[r²SCAN] monoclinic HfO2, V_{O}–Sn_{Hf}, O site with Hf coordination number 3 and average bond distance 2.08 Å, supercell moment 0 μB for charge +2, 1 μB for charge +1, metastable atomic arrangement for charge +2 (remark: one charge is never the lowest (negative U); the host also self-traps holes; such energies were too low in their lab check): vertical photoluminescence energy for hole capture at charge +1 = 0.98 eV, vertical absorption energy for exciting a valence band electron to the defect at charge +2 = 3.71 eV